formula	symmetry	functional	result
SrZn4O5	No. 38	a calculation of effective masses (r2SCAN on HSE06's structure, without spin-orbit coupling)	hole mass in the lightest direction 0.96 mₑ; hole mass in the heaviest direction 7.88 mₑ; holes' distance to the next band at their edge 0.10 eV; electrons' least distance to the next band, among the states near their edge 3.11 eV; holes' least distance to the next band, among the states near their edge 0.02 eV
Tl2HgHfSe4	No. 15	r2SCAN	hole mass in the lightest direction 0.17 mₑ; hole mass in the heaviest direction 0.69 mₑ; density-of-states mass of the holes 0.35 mₑ; holes' distance to the next band at their edge 0.83 eV; holes' least distance to the next band, among the states near their edge 0.68 eV; distance from the holes' edge to the other spin's 0.00 eV
BiSBr	No. 59	a calculation of effective masses (r2SCAN on HSE06+D3's structure, without spin-orbit coupling)	hole mass in the lightest direction 0.51 mₑ; hole mass in the heaviest direction 1.27 mₑ; holes' distance to the next band at their edge 0.91 eV; electrons' least distance to the next band, among the states near their edge 0.00 eV; holes' least distance to the next band, among the states near their edge 0.00 eV
ordered ZnSe0.2S0.8	No. 44	a calculation of effective masses (r2SCAN on HSE06's structure, without spin-orbit coupling)	hole mass in the lightest direction 0.25 mₑ; holes' distance to the next band at their edge 0.14 eV
NaLaSe2	R-3m	a calculation of effective masses (r2SCAN on HSE06's structure, without spin-orbit coupling)	hole mass in the lightest direction 0.94 mₑ; hole mass in the heaviest direction 1.91 mₑ; holes' distance to the next band at their edge 0.22 eV; electrons' least distance to the next band, among the states near their edge 0.97 eV; holes' least distance to the next band, among the states near their edge 0.00 eV; distance from the electrons' edge to the other spin's 0.00 eV
kyawthuite (BiSbO4)	C2/c	a calculation of effective masses (r2SCAN on HSE06's structure, without spin-orbit coupling)	hole mass in the lightest direction 0.962 mₑ; hole mass in the heaviest direction 16.537 mₑ; holes' distance to the next band at their edge 0.21 eV
RbHg2AsBr2	No. 115	r2SCAN	hole mass in the lightest direction 0.28 mₑ; density-of-states mass of the holes 3.21 mₑ; holes' distance to the next band at their edge 0.90 eV; holes' least distance to the next band, among the states near their edge 0.54 eV; distance from the holes' edge to the other spin's 0.00 eV
double perovskite Ba2CdWO6	-	a calculation of effective masses (r2SCAN on HSE06's structure, without spin-orbit coupling)	hole mass in the lightest direction 0.84 mₑ; hole mass in the heaviest direction 0.84 mₑ; holes' distance to the next band at their edge 0.39 eV; electrons' least distance to the next band, among the states near their edge 0.61 eV; holes' least distance to the next band, among the states near their edge 0.00 eV; mean mass of the heavier carrier in r2SCAN 1.87 mₑ
RbCdBO3	No. 198	a calculation of effective masses (r2SCAN on HSE06's structure, without spin-orbit coupling)	hole mass in the lightest direction 3.41 mₑ; hole mass in the heaviest direction 3.41 mₑ; holes' distance to the next band at their edge 0.22 eV; electrons' least distance to the next band, among the states near their edge 2.86 eV; holes' least distance to the next band, among the states near their edge 0.00 eV; distance from the electrons' edge to the other spin's 0.00 eV
Cd2SiO4	No. 121	a calculation of effective masses (r2SCAN on HSE06's structure, without spin-orbit coupling)	hole mass in the lightest direction 1.97 mₑ; hole mass in the heaviest direction 2.72 mₑ; holes' distance to the next band at their edge 0.51 eV; electrons' least distance to the next band, among the states near their edge 5.00 eV; holes' least distance to the next band, among the states near their edge 0.20 eV
Ba4TiSn3O12	No. 229	a calculation of effective masses (r2SCAN on HSE06's structure, without spin-orbit coupling)	hole mass in the lightest direction 2.08 mₑ; hole mass in the heaviest direction 2.08 mₑ; holes' distance to the next band at their edge 0.00 eV; electrons' least distance to the next band, among the states near their edge 0.47 eV; holes' least distance to the next band, among the states near their edge 0.00 eV; distance from the electrons' edge to the other spin's 0.00 eV
Ba2PoO4	I4/mmm	a calculation of effective masses (r2SCAN on HSE06's structure, without spin-orbit coupling)	hole mass in the lightest direction 0.09 mₑ; holes' distance to the next band at their edge 2.66 eV; electrons' least distance to the next band, among the states near their edge 0.48 eV; holes' least distance to the next band, among the states near their edge 2.56 eV
La2MgGeO6	No. 148	a calculation of effective masses (r2SCAN on HSE06's structure, without spin-orbit coupling)	hole mass in the lightest direction 1.24 mₑ; hole mass in the heaviest direction 2.52 mₑ; holes' distance to the next band at their edge 0.32 eV; electrons' least distance to the next band, among the states near their edge 0.00 eV; holes' least distance to the next band, among the states near their edge 0.14 eV
HfGeO4	No. 141	a calculation of effective masses (r2SCAN on HSE06's structure, without spin-orbit coupling)	hole mass in the lightest direction 2.07 mₑ; hole mass in the heaviest direction 5.72 mₑ; holes' distance to the next band at their edge 0.19 eV; electrons' least distance to the next band, among the states near their edge 1.27 eV; holes' least distance to the next band, among the states near their edge 0.06 eV
Zn3TeO6	No. 146	a calculation of effective masses (r2SCAN on HSE06's structure, without spin-orbit coupling)	hole mass in the lightest direction 2.91 mₑ; hole mass in the heaviest direction 7.17 mₑ; holes' distance to the next band at their edge 0.10 eV; least vertical distance from the electrons' band to the next, near its edge, in r2SCAN 4.28 eV; holes' least distance to the next band, among the states near their edge 0.00 eV
Cd2ScSbO6	No. 146	a calculation of effective masses (r2SCAN on HSE06's structure, without spin-orbit coupling)	hole mass in the lightest direction 3.04 mₑ; hole mass in the heaviest direction 6.85 mₑ; holes' distance to the next band at their edge 0.11 eV; electrons' least distance to the next band, among the states near their edge 2.84 eV; holes' least distance to the next band, among the states near their edge 0.00 eV
KCuSnSe3	No. 17	a calculation of effective masses (r2SCAN on HSE06's structure, without spin-orbit coupling)	hole mass in the lightest direction 1.35 mₑ; hole mass in the heaviest direction 5.27 mₑ; holes' distance to the next band at their edge 0.02 eV; electrons' least distance to the next band, among the states near their edge 0.90 eV; holes' least distance to the next band, among the states near their edge 0.00 eV; mean mass of the heavier carrier in r2SCAN 1.95 mₑ
BaLa2MgO5	No. 71	a calculation of effective masses (r2SCAN on HSE06's structure, without spin-orbit coupling)	hole mass in the lightest direction 2.78 mₑ; hole mass in the heaviest direction 3.68 mₑ; holes' distance to the next band at their edge 0.46 eV; electrons' least distance to the next band, among the states near their edge 1.83 eV; holes' least distance to the next band, among the states near their edge 0.17 eV; distance from the electrons' edge to the other spin's 0.00 eV
Sr2Pb2Al2O7	No. 164	a calculation of effective masses (r2SCAN on HSE06's structure, without spin-orbit coupling)	hole mass in the lightest direction 1.11 mₑ; hole mass in the heaviest direction 4.33 mₑ; holes' distance to the next band at their edge 0.16 eV; electrons' least distance to the next band, among the states near their edge 1.78 eV; holes' least distance to the next band, among the states near their edge 0.09 eV
Rb2Sn2O3	No. 166	a calculation of effective masses (r2SCAN on HSE06's structure, without spin-orbit coupling)	hole mass in the lightest direction 0.25 mₑ; hole mass in the heaviest direction 0.37 mₑ; holes' distance to the next band at their edge 2.34 eV; electrons' least distance to the next band, among the states near their edge 0.00 eV; holes' least distance to the next band, among the states near their edge 2.24 eV; distance from the electrons' edge to the other spin's 0.00 eV
double perovskite Ba2YSbO6	-	a calculation of effective masses (r2SCAN on HSE06's structure, without spin-orbit coupling)	hole mass in the lightest direction 2.18 mₑ; hole mass in the heaviest direction 2.18 mₑ; holes' distance to the next band at their edge 0.00 eV; electrons' least distance to the next band, among the states near their edge 0.38 eV; holes' least distance to the next band, among the states near their edge 0.00 eV
monoclinic BaBiO3	No. 12	a calculation of effective masses (r2SCAN on HSE06's structure, without spin-orbit coupling)	hole mass in the lightest direction 0.50 mₑ; hole mass in the heaviest direction 3.13 mₑ; holes' distance to the next band at their edge 1.77 eV; least vertical distance from the electrons' band to the next, near its edge, in r2SCAN 4.00 eV; holes' least distance to the next band, among the states near their edge 1.39 eV
MoSeS	No. 187	r2SCAN+D4	hole mass in the lightest direction 0.79 mₑ; hole mass in the heaviest direction 1.02 mₑ; holes' distance to the next band at their edge 1.04 eV; mean electron mass within the layers 0.42 mₑ
Li2Mg2O3	No. 164	a calculation of effective masses (r2SCAN on HSE06's structure, without spin-orbit coupling)	hole mass in the lightest direction 1.68 mₑ; hole mass in the heaviest direction 18.47 mₑ; holes' distance to the next band at their edge 0.00 eV; electrons' least distance to the next band, among the states near their edge 2.58 eV; holes' least distance to the next band, among the states near their edge 0.00 eV